DFT results

* gaseous NbCl4(OSiMe3), name: tetrachloro(trimethylsiloxo)niobium: ωB97X-D3(BJ) shortest distance from the central niobium atom to a ligand chlorine atom 2.291 Å, longest center-to-ligand Nb–Cl distance 2.342 Å, distance between Nb and O 1.788 Å, smallest Cl–Nb–Cl bond angle 87 °, maximum Cl-Nb-Cl angle 170 °, smallest Cl–Nb–O bond angle 94 °